Simulation summary

Bi3MnNb12O36 [No. 1] | r²SCAN | density 5.88 g cm⁻³ | ΔE vs. competing phases 36 meV atom⁻¹ | cohesive energy 6.26 eV atom⁻¹
Ir7MoN16 [No. 1] | HSEsol | density 12.91 g cm⁻³ | ΔE vs. competing phases 290 meV atom⁻¹
YNiIn [P-62m] | r²SCAN | density 7.26 g cm⁻³ | ΔE vs. competing phases 3 meV atom⁻¹ | cohesive energy 4.27 eV atom⁻¹ | total density of states (TDOS) at E_F 0.88 per eV per atom
Au8In3Sn [No. 8] | r²SCAN | density 13.07 g cm⁻³ | ΔE vs. competing phases 42 meV atom⁻¹ | cohesive energy 3.28 eV atom⁻¹ | total density of states (TDOS) at E_F 0.34 per eV per atom